Calculations on SiH2(NHtBu)2 adsorbed on Ru(0001), with a full layer of H in fcc hollows (associative (non-dissociative) adsorption at 0.63 nm⁻²) with rev-vdW-DF2 (remark: at best metastable, as a reacted form is lower in r2SCAN+rVV10) yield a closest bonding distance of adsorbate H to surface Ru of 1.67 Å.
With rev-vdW-DF2, we obtain for SiMe3(NHSiMe3) adsorbed on bare RuAl(110) (coverage 1.00 per nm², intact) (remark: at best metastable, as a reacted form is lower in r2SCAN+rVV10) a closest bonding distance of adsorbate H to surface Ru of 2.04 Å.